First-principles data

When rutile TiO2 with 2 Ti replaced by In and 1 oxygen vacancy in a supercell of 16 formula units (minimum-energy configuration among those examined, no residual stress, sp. gr. P1, rutile parent-cell axes (a ≤ b)) is calculated with DFT-LDA (remark: the same calculation in r2SCAN+rVV10 missed its lab check; the rutile cell can't hold a distortion that may lower it; undoped rutile TiO2 comes out much too soft), the a-axis soft-mode frequency is 214 cm^-1, the wavenumber of the soft transverse optical phonon polarised along b is 132 cm^-1, the soft-mode frequency along the c axis is 68 cm^-1, the soft-mode share of the a-axis lattice permittivity is 0.23, the fraction of the b-axis ionic permittivity due to the soft mode is 0.17 and the relative weight of the soft mode in the phonon part of the permittivity (E ∥ c) is 0.52. We ran LAK on r2SCAN geometries on an In atom (bonded to 5 O; 3.99 Å from the defect) at an O vacancy (charge +2; the missing O was bonded to 3 In and 1 Zn; nearest metals In at 2.3 Å, In at 2.5 Å, In at 2.6 Å, In at 2.8 Å and Zn at 2.9 Å) in amorphous In-Zn oxide (In:Zn = 2:1) (remark: such values missed their lab check, which had only other elements; a learned potential made the glass; includes a lasting rearrangement of the glass) and found that its ¹¹⁵In NQCC (C_Q) is 216 MHz. When an intermediate of the gas-phase ligand exchange Ti(N(CH3)2)2Cl2 + Al(CH3)3 → Ti(N(CH3)2)2(CH3)Cl + Al(CH3)2Cl (spin singlet, original and newly formed bonds coexisting) is calculated with r2SCAN-D4//ωB97X-D3(BJ) (remark: not checked against measurements), the H_rel (298 K, separated reactants as zero) is -27.0 kJ mol⁻¹. When the removal of one surface atom as H2O(g) on amorphous Si2N2O surface carrying 1.7 NH2, 3.4 OH and 3.4 NH per nm², with 5.1 HCl per nm² adsorbed (1.18 nm² surface cell) is calculated with rev-vdW-DF2//r2SCAN+rVV10 (remark: not checked against measurements; a rebuilt layer, which a real surface needn't reach; an upper bound; one patch of a glass that a learned potential made; the starting surface has a lower form), the lowest removal energy found among the sites, with any ligands supplied by the surface is 1.93 eV. When a shorted capacitor of polar (Pca21) Hf0.5Zr0.5O2 (111) between Ir(111) electrodes (6 cation planes thick, ordered alloy, fcc Ir strained to fit the film, abrupt single-domain model, polarization counted from cubic fluorite, with 1/2 H added for each outermost cation at its top interface, polarized away from the top interface) is calculated with LDA on r2SCAN+rVV10 geometries (remark: not checked against measurements), the out-of-plane electric field Ez inside the film (negative if antiparallel to P) is 0.7 MV/cm. We ran LC-ωPBE-D3(BJ)/SMD//B3LYP-D4 with no outer waters on the aqueous equilibrium [Co(H2O)6]³⁺ + C10H12N2O8⁴⁻ ⇌ [Co(C10H12N2O8)]⁻ + 6 H2O (ligand, in any protonation state: ethylenediaminetetraacetate) (remark: the same calculation in ωB97M-V/SMD missed its lab check; the method's mean absolute error on like measurements is 10.4 log units) and found that its log10 K_assoc at T = 25 °C is 93.2. We ran r2SCAN+rVV10 on an In atom (in C2H6In; bonded to 2 C, and to O of the surface) of reacted InMe3 (split into C2H7InO (with OH from the slab, with no bond to the surface) and CH3 (on Si)) on Si(111) surface with each topmost Si atom capped by one OH (adsorption density 0.87 nm⁻²) (remark: an idealized termination; other products may be lower) and found that its shortest In-C bond distance is 2.13 angstrom, its longest In–C bond length is 2.14 angstrom, its adsorbate–surface In–O bond length is 2.10 angstrom and its height along the surface normal, measured from the adsorbate-free slab's topmost heavy atom is 2.6 angstrom. When the product complex of the gas-phase ligand exchange Al(CH3)2Cl + SiH2I2 → Al(CH3)ClI + SiH2ICH3 (singlet) is calculated with PW6B95-D3(BJ)//ωB97X-D3(BJ) (remark: not checked against measurements), the H_rel (298 K, separated reactants as zero) is -122.5 kJ mol⁻¹.